Simulation summary

hexagonal hafnium gallium carbide Hf$_{2}$GaC (P6$_{3}$/mmc, hexagonal) | PET-OMat-S (machine-learned potential) | bulk modulus 133 GPa
Ni2AgCuIn8 (P422), (110) surface, 9.3 Å film | BEEF-vdW (remark: doubtful) | density of states within about 0.2 eV of the Fermi level 0.552 states/eV per atom
orthorhombic zinc silicon nitride (Pna2$_{1}$, orthorhombic), In$_\text{Si}$, 1/8 substitution | LDA (remark: doubtful: it includes the strain energy of another functional's geometry) | substitution energy 6.09 eV
hexagonal Ti-Pt-In compound TiPtIn (P-62m, hexagonal) | LAK | calculated band gap 0.00 eV
ZrS2Br2, Cl substituting for Br in a sheet, 25% Cl | HISS (remark: doubtful: the result may have an error that comes from the set-up or the analysis) | electron affinity 4.26 eV
orthorhombic moly disilicide (MoSi$_{2}$) (Pnma, orthorhombic), (001) facet, thickness t = 8.4 Å | BLYP | density of states within about 0.2 eV of the Fermi level 0.269 states/eV per atom
Ni3Ge2 (R-3m), (0001) surface, 6.1 Å film | r2SCAN | work function 4.72 eV
cubic BaSrCoVO$_{6}$ (F-43m, cubic) | PET-OMat-S (machine-learned potential) | elastic Debye temperature 545.7 K
orthorhombic ordered CdS$_{0.5}$Se$_{0.5}$ (Pmm2, orthorhombic), Ga$_\text{Cd}$ (site 5 of 6), 1/16 substitution | r2SCAN | lattice constant a 4.248 Å | lattice constant b 8.490 Å | lattice constant c 11.96 Å | mean distance from the doped site to its 4 nearest neighbours 2.456 Å | change in volume per atom -0.364 %
orthorhombic silver indium antimonide Ag$_{6}$InSb (Pmm2, orthorhombic), Ag$_\text{In}^{0}$, 32-atom simulation cell, with respect to the elemental phases | r2SCAN | formation energy 0.29 eV
tetragonal ordered Cd$_{0.25}$Hg$_{0.25}$Zn$_{0.5}$Te (I-4, tetragonal) | HSE06 | formation energy -0.52 eV per atom
rhombohedral ordered Si$_{0.5}$Ge$_{0.5}$ (R3, rhombohedral), H$_\text{i}^{0}$, 48-atom simulation cell, Si-rich chemical potentials | MS-PBEl (remark: doubtful: it includes the strain energy of another functional's geometry) | formation energy 1.46 eV
tetragonal Hf-Zn compound Hf$_{5}$Zn (P4/mmm, tetragonal), V$_\text{Zn}^{0}$, supercell of 24 atoms | r2SCAN | mean outward shift of the defect site's first shell of neighbours -0.051 Å | largest shift of a host atom 0.077 Å
triclinic ordered Cd$_{0.25}$Zn$_{0.5}$Hg$_{0.25}$S$_{0.75}$Se$_{0.25}$ (P1, triclinic) | HSE06 (remark: doubtful: it includes the strain energy of another functional's geometry) | energy of mixing from CdZn3S3Se and CdHg3S3Se in the Cm structure 8.657 meV/atom
MgNiZn11 (P-1), Co substituting for Zn (next to 10 Zn), 1 in 22 | r2SCAN | density of states within about 0.4 eV of the Fermi level 0.293 states/eV per atom
rhombohedral ThOHCl (R-3m, rhombohedral), 2D sheet, layer number N = 1 | r2SCAN+D3(BJ) | cleavage energy 0.24 J/m²